MgTl2SiTe4 [I-42m], -3% uniaxial strain along [100] by HSE06 → calculated energy gap 1.1 eV